Computed values

gas-phase abstraction by CH₃ from the ruthenium complex Ru(cymene)(tmm), yielding Ru(cyclo[C(CH(CH₃)₂)CHCHC(CH₂)CHCH])(tmm) and CH₄, cymene: p-cymene, tmm: trimethylenemethane; PBE0-D3(BJ)//ωB97X-D3(BJ) (remark: the same calculation in ωB97M-V missed its lab check on transition metals' reaction enthalpies); reaction enthalpy at 298 K -60.0 kJ/mol
gas-phase reaction InMe2(CF3) → InMe(CF3) + Me; a collision-limit estimate on ωB97M-V//PBE0-D3(BJ) (remark: not checked against measurements); log10 of an upper bound on the high-pressure rate constant in s⁻¹ (200 °C) -12.0; log10 of an upper bound on the high-pressure rate constant in s⁻¹ (300 °C) -6.7; log10 of an upper bound on the high-pressure rate constant in s⁻¹ (400 °C) -3.0
amorphous Ga-Zn oxide (Ga:Zn = 1:5), O atom (of a hydroxyl; neighbours Ga at 1.93 Å (which has 4 O), Zn at 2.13 Å (4 O), Zn at 2.19 Å (4 O); H at 0.993 Å; 0.99 Å from the defect) at interstitial H (charge +1; as a hydroxyl; nearest metals Zn at 2.4 Å, Ga at 2.5 Å, Zn at 2.6 Å, Ga at 2.6 Å and Zn at 2.8 Å); LAK with a full core hole on r2SCAN geometries (remark: such values missed their lab check; a learned potential made the glass); shift of the onset of the O K-edge absorption (relative to the same atom without the defect) 2.19 eV; shift of the centroid of the O K-edge absorption (relative to the same atom without the defect) 0.83 eV
a-Al₂O₃ on a-InGaZnO₄, O atom (bonded to 1 H at 1.00 Å and 3 Ga at 1.95 to 2.12 Å; bonded to the added H; 4.1 Å into the amorphous InGaZnO4 from the interface) at N on O's site with added H (charge +6; 3.7 Å into the amorphous InGaZnO4 from the interface) in a stack; PBEsol ΔSCF on HSE06 geometries (remark: atoms' shifts narrowly missed their lab check; one small model of the interface; includes a wider rearrangement of the stack; an unsure alignment; atoms move off their sites); core-level O 1s binding-energy shift (relative to the same atom without the defect) 2.66 eV; initial-state part of the O 1s shift (relative to the same atom without the defect) 2.25 eV; final-state (screening) part of the O 1s shift (relative to the same atom without the defect) 0.41 eV